Computed values

Within r²SCAN, Mg6In12Sn (R-3m) is found to have a heat of formation of -0.01 eV per atom.